Computed values

RbSnH [P21/m] was studied in r2SCAN+rVV10 shifted to the HSE06 gap, where its refractive index at long wavelengths equals 2.77, its electronic permittivity equals 7.69, its refractive index at 589 nm equals 3.25, its birefringence at long wavelengths equals 1.091, its birefringence at 589 nm equals 1.917 and its onset of direct absorption at 1 per μm equals 1.02 eV. Rb3Ca2MgCl9 [P-3m1] was studied in r2SCAN+rVV10 shifted to the HSE06 gap, where its refractive index at long wavelengths equals 1.65, its electronic permittivity equals 2.71, its refractive index at 589 nm equals 1.67, its birefringence at long wavelengths equals 0.000, its birefringence at 589 nm equals 0.000 and its Abbe number equals 48. Within r2SCAN shifted to the HSE06 gap + SOC, AgBi5Se8 [F-43m] is found to have a refractive index at long wavelengths of 3.72, an electronic permittivity of 13.9, a refractive index at 589 nm of 4.51, an onset of direct absorption at 1 per μm of 1.29 eV, a computed onset above band gap of 0.11 eV and an onset of direct absorption at 10 per μm of 1.42 eV. Within r2SCAN+U shifted to the HSE06 gap, Li4NiSeO6 [C2] is found to have a refractive index at long wavelengths of 1.85, an electronic permittivity of 3.43, a refractive index at 589 nm of 1.88, a birefringence at long wavelengths of 0.043, a birefringence at 589 nm of 0.047 and a Abbe number of 42. Ba2Zn2(PO4)2(TeO3) [P21/c] was studied in r2SCAN shifted to the HSE06 gap, where its refractive index at long wavelengths equals 1.75, its electronic permittivity equals 3.07, its refractive index at 589 nm equals 1.77, its birefringence at long wavelengths equals 0.036, its birefringence at 589 nm equals 0.039 and its Abbe number equals 46. Within r2SCAN+rVV10 shifted to the HSE06 gap, Rb2CaUTe4 [P2/m] is found to have a refractive index at long wavelengths of 2.34, an electronic permittivity of 5.46, a refractive index at 589 nm of 2.60, a birefringence at long wavelengths of 0.170, a birefringence at 589 nm of 0.346 and an onset of direct absorption at 1 per μm of 2.14 eV. Within r2SCAN shifted to the HSE06 gap, LiTl4F5 [I4/m] is found to have a refractive index at long wavelengths of 2.06, an electronic permittivity of 4.26, a refractive index at 589 nm of 2.16, a birefringence at long wavelengths of 0.037, a birefringence at 589 nm of 0.046 and a Abbe number of 15. NaLiCd2F6 [R3] was studied in r2SCAN shifted to the HSE06 gap, where its refractive index at long wavelengths equals 1.48, its electronic permittivity equals 2.20, its refractive index at 589 nm equals 1.49, its birefringence at long wavelengths equals 0.011, its birefringence at 589 nm equals 0.011 and its Abbe number equals 69.